ωB97M-V//r2SCAN+rVV10 with a CCSD(T) cluster correction run on Si(100)-(2×1):H with one H on each dimer atom, etch step (*O)2(*SiH)SiF + HF(g) → (*O)2SiF2 + *SiH2 (HF breaking the Si-Si dimer bond; O inserted in two of its back bonds), A = 1.18 nm² per surface cell (remark: not checked against measurements) finished: adsorption energy before reaction (negative if bound) = -0.25 eV, reaction energy (from the separated reactants to the product) = -2.03 eV
rev-vdW-DF2//r2SCAN+rVV10 run on (101)-oriented α-cristobalite SiO2 with 4.9 single surface silanol groups per square nanometer, etch step (*O)2SiF2 + CF4(g) → (*O)SiF3 + *OCF3 (CF4 breaking the Si-O back bond; once the site has reacted with 1 HF), 1.63 nm² slab model (remark: not checked against measurements) finished: adsorption energy before reaction (negative if bound) = -0.18 eV, reaction energy (from the separated reactants to the product) = 0.34 eV, reaction energy (from the separated reactants to the product, at the best site found) = 0.12 eV